crystal & space group & case & method & remark & ionization energy [eV] & lab value \\
\hline
Al2SnTe & I-42d & (001) surface, ending in half a plane of Al over SnTe, from the bulk band edges & r2SCAN+rVV10 & - & 5.36 & - \\
(10$\bar{1}$0) Dy$_3$CuGeS$_7$ surface & P6$_3$, no. 173 & terminated by half a layer of Cu, with 2 S beneath, from the bulk band edges & r2SCAN & 4f levels left out & 5.66 & - \\
(010) Cu$_2$CdSnSeS$_3$ surface & Cm, no. 8 & CdSnSeS-terminated, with CuS beneath, from the bulk band edges & HSE06 & - & 5.60 & - \\
(210) BiMnSnO$_6$ surface & P4$_2$nm, no. 102 & terminated by 4 O, with O, BiMnSnO (out of BiMnSnO$_2$) and 3 O beneath, from the bulk band edges & HSE06 & - & 6.89 & - \\
(001) Ca$_3$SnS$_4$ surface & P4/mmm, no. 123 & terminated by half a layer of SnS, with CaS beneath, from the bulk band edges & r2SCAN & - & 4.18 & - \\
(20$\bar{1}$) Cu$_6$Zn$_3$Sn$_3$Se$_4$S$_8$ surface & Cm, no. 8 & Cu$_6$Se$_4$S$_2$-terminated, with Zn$_3$Sn$_3$S$_6$ beneath, from the bulk band edges & r2SCAN & - & 5.55 & - \\
WSe$_2$ (tungsten(IV) selenide) & P6$_3$mc, no. 186 & (0001) facet, Se-terminated, with W, Se and Se beneath, from the bulk band edges & r2SCAN+rVV10 & - & 5.12 & WSe2 (P63/mmc): ionisation energy 5.3 eV ((0001) face, photoemission) \\
Nd3Si2S8Br & C2/c & (20-1) surface, ending in S over S, S and S, from the bulk band edges & HSE06 & 4f levels left out & 7.19 & - \\
PdK$_2$RbF$_5$ & P4/mbm, #127 & (101) slab, terminated by F (out of RbPdF) over F, K, K and F, from the bulk band edges & HSE06 & - & 7.64 & - \\
(001) C$_{18}$H$_{32}$MnN$_2$O$_8$P$_2$ surface & P$\bar{1}$, no. 2 & terminated by H (out of HPO), with N (out of H$_2$N), C, H (out of C$_3$H$_3$), C, CH, C, C and 2 H beneath, from the bulk band edges & HSE06 & - & 5.59 & - \\
Y$_2$O$_2$(SO$_4$) (yttrium oxysulphate) & C2/c, no. 15 & (310) facet, O-terminated, with 4 O beneath, from the bulk band edges & r2SCAN & - & 7.35 & - \\
(20$\bar{1}$) Ga$_4$NbO$_8$ surface & C2/m, no. 12 & O-terminated, with Ga beneath, from the bulk band edges & HSE06 & - & 6.41 & - \\
(111) AlWO$_4$ surface & Cmmm, no. 65 & terminated by 2 O, with AlW beneath, from the bulk band edges & r2SCAN+U & - & 5.81 & - \\
(103) Ba$_2$ZnF$_6$ surface & I4/mmm, no. 139 & terminated by half a layer of F, with F and F beneath, from the bulk band edges & r2SCAN & - & 7.27 & - \\
(110) AgGaGeSe$_4$ surface & I$\bar{4}$, no. 82 & terminated by half a layer of Se, with AgGaSe$_2$ beneath, from the bulk band edges & HSE06 & - & 7.03 & - \\
C16H8In2O10 & I4122 & (100) surface, ending in H (out of In2H) over half a plane of H2O4, 2 O, 2 In (out of In2H) and 2 C, from the bulk band edges & HSE06 & - & 7.07 & - \\
(10$\bar{1}$0) La$_6$NiGe$_2$S$_{14}$ surface & P3, no. 143 & S-terminated, with S and La beneath, from the bulk band edges & HSE06 & - & 6.35 & - \\
CoCrO$_4$ (cobaltous chromate) & Cmcm, no. 63 & (112) facet, O-terminated, with O, O and CrO beneath, from the bulk band edges & r2SCAN+U & - & 7.60 & - \\
Pr$_2$O$_2$Se (praseodymium oxyselenide) & P$\bar{3}$m1, no. 164 & (10$\bar{1}$0) facet, terminated by half a layer of Se, with PrO beneath, from the bulk band edges & r2SCAN & 4f levels left out & 5.65 & - \\
GaAlP2 & P-4m2 & (112) surface, ending in GaAlP2 over GaAlP2, from the bulk band edges & r2SCAN & - & 5.74 & - \\
Ba4TiRu3O12 & R-3m & (10-11) surface, ending in Ba over O, from the bulk band edges & HSE06 & - & 3.86 & - \\
(001) TmBi$_2$O$_4$Br surface & P4/mmm, no. 123 & terminated by half a layer of Br, with Bi beneath, from the bulk band edges & r2SCAN & 4f levels left out & 6.96 & - \\
(102) SrCuSeF surface & P4/nmm, no. 129 & CuF-terminated, with SrSe beneath, from the bulk band edges & HSE06 & - & 4.28 & - \\
Cu2ScO4 & I41/a & (211) surface, ending in O over O and ScO, from the bulk band edges & r2SCAN & - & 5.64 & - \\